Formula & Symmetry & Case & Method & Result \\
\hline
OsO4 & I-42m & at 6 GPa & DSH & computed minimum direct band gap 5.971 eV \\
LaY & P3̄m1, trigonal & - & hybrid DFT (HSE06) & shear modulus (VRH average) 15.06 GPa; Young's modulus (Voigt–Reuss–Hill average) 38.96 GPa; elastic stiffness c11 54.06 GPa; elastic stiffness c12 24.14 GPa; elastic stiffness c13 17.55 GPa; elastic stiffness c33 56.23 GPa \\
Ti₂C & R3̄m, rhombohedral & - & DFT (PBEsol) & bulk modulus 144 GPa \\
ZnMgSe₂ & R3̄m, rhombohedral & - & DFT (LDA) & shear modulus (VRH average) 46.98 GPa; Young's modulus (Voigt–Reuss–Hill average) 117.4 GPa; elastic stiffness c11 139.2 GPa; elastic stiffness c12 49.17 GPa; elastic stiffness c13 46.69 GPa \\